Simulation summary

- CaMn₆P₄ [P6̄m2]: r2SCAN meta-GGA elastic constant C11 160 GPa, elastic constant C12 13.5 GPa, elastic constant C13 27.1 GPa, elastic constant C33 127 GPa, elastic constant C44 62.9 GPa